- (100) face of Si0.5Ge0.5, 2×1 reconstructed and covered with one hydrogen per dimer atom, after gaining 3.3 HCl units per square nanometer, recoil ejection of Cl from the surface, kick along the outward normal to the Cl atom, which has 1 Cl-Si bond to the surface and is outermost, 1.22 nm² cell at 0 K, one trajectory after a recoil of 4.246 eV, the departing fragment being the kicked atoms with any ligands that hung on them, less any that have broken away: r²SCAN molecular dynamics restoring force on the departing fragment at 10.69 fs 2.00 eV/Å, restoring force on the departing fragment at 23.46 fs 2.47 eV/Å, restoring force on the departing fragment at 38.86 fs 2.62 eV/Å, restoring force on the departing fragment at 78.46 fs -0.52 eV/Å, restoring force on the departing fragment at 135.66 fs 0.73 eV/Å